Simulation summary

C10H8O6Zn (C2/c), (111) surface plane, outermost layer H (out of HC2), subsurface H (out of H2C2), HC (out of ZnHCO3), H, H, HO, C, ZnO3 (out of ZnHCO3), HC2 (out of H2C2), 2 C (out of HC2) and HO2, from the bulk band edges
functional: r2SCAN+rVV10
VBM depth below vacuum: 5.4 eV

Nb3TaLi4O12 (R3), Ti replacing Ta
functional: r2SCAN with HSE06 band edges
remark: further charges may be stable
no. of unpaired e⁻ (charge +3): 0.00
no. of unpaired e⁻ (charge +2): 1
no. of unpaired e⁻ (charge -1): 0.00

BaGe4O9 (P321), self-localized electron
functional: r²SCAN
polaron self-trapping energy: 0.08 eV
depth of the level below the bottom of the conduction band: 2.33 eV
strain energy of the distorted lattice: 2.25 eV

kesterite ZnAg2SiSe4, Li replacing Zn
functional: r2SCAN with HSE06 band edges
(0/-1) thermodynamic transition level above the valence band edge: 0.18 eV
(0/-1) thermodynamic transition level below the conduction band edge: 1.79 eV